DFT results

formula; symmetry; experiment; functional; largest single-site spin moment (m_max) [μB]
rutile nickelous fluoride; P42/mnm, #136; ordered moment = 2 μB (rutile, for Ni); LDA; 1.513